DFT results

* the reaction Ru(dmbd)(CO)3* → Ru(CO)3* + dmbd* on Ru(0001) precovered with 1.3 dmbd per nm², 1.59 nm² cell, dmbd: 2,3-dimethylbutadiene: rev-vdW-DF2 (remark: this method missed its lab check on clean surfaces' barriers; a lower path may have been missed; only an estimate, as no saddle converged) transition-state energy relative to the gas-phase reactant -2.37 eV
* dissociation of adsorbed MoOCl4 into adsorbed MoCl4 and O on C2H5-precovered Mo(110) (3.6 C2H5 per nm²), 1.12 nm² surface supercell: optB88-vdW//rev-vdW-DF2 (remark: the same calculation in rev-vdW-DF2 missed its lab check on clean surfaces' barriers; the barrier may be too high, as the path starts above the reactants' lowest state; the layer rearranges into a higher form than its reference, and a lower one may exist) transition-state energy relative to the gas-phase reactant -5.22 eV, ΔΔE_TS (covered − clean, each vs. gas phase) 0.65 eV